Computed values

compound & system & method & remark & energy relative to the N adatom [eV] \\
\hline
interstitial nitrogen just below the Al/Rh-terminated (110) surface of RhAl & 4 N adatoms per cell (5.3 nm⁻²), the most weakly bound one moved to its preferred subsurface site no deeper than 2.15 Å while the rest remain adsorbed & r²SCAN+rVV10 on rescaled rev-vdW-DF2 geometries & the same calculation in rev-vdW-DF2 missed its lab check on pure metals; reference state: metastable, as a structure with two adatoms bonded lies lower & 1.06 \\